When gaseous Ta(NtBu)(NMe2)3 is calculated with PBE0-D3(BJ), the minimum Ta-N distance from the central atom to a ligand is 1.770 Å, the longest Ta-N bond length, centre to ligand is 1.995 Å, the central Ta atomic charge from intrinsic atomic orbitals is 1.39 e and the QTAIM atomic charge q(Ta) at the central atom is 2.56 e. When the reaction [C6H6N]* + HfCp(NMe2)3 → NMe2* + [C6H6N]Hf(C5H5)(NMe2)2 (HfCp(NMe2)3 = (cyclopentadienyl)tris(dimethylamido)hafnium) at a full inhibitor layer of aniline (bound by aniline → C6H6N* + ½ H2; 5.4 per nm²), less one molecule per cell, on clean Cu(111) surface (1.48 nm² periodic slab, gas held at 10 Pa) is calculated with transition-state theory on r2SCAN+rVV10 (remark: not checked against measurements; a higher saddle may lie on the way; a surface atom is drawn up, over an unknown barrier; an inhibitor lifts off the surface, over an unknown barrier; from a constrained structure, not a true saddle; the true top may be higher; with estimated vibrations), the log10 of the net rate per site in s⁻¹ at 150 °C, ignoring competing reactions is -29.5, the log10 of the net rate per site in s⁻¹ at 250 °C, ignoring competing reactions is -24.3 and the log10 of the net rate per site in s⁻¹ at 350 °C, ignoring competing reactions is -20.8. We ran optB88-vdW//rev-vdW-DF2 on *SiCl3CH3 → *SiCl2CH3 + *Cl on t-MoSi2(112) (tetragonal phase, Si-terminated) (remark: not checked against measurements) and found that its reaction energy for separately adsorbed reactants and products is -1.27 eV. When the gas-phase dissociative electron attachment e⁻ + YH(NHMe)2 → Y(NHMe)2⁻ + H is calculated with CCSD(T)//ωB97X-D3(BJ) (remark: not checked against measurements), the thermochemical onset at 0 K is 2.10 eV.